Simulation summary

Crystal	Space group	Theory	Mean atomic volume [Å³/atom]
tetragonal In4 Pd1 Zn1	P4/mmm	PET-OMat-S (machine-learned potential)	23.5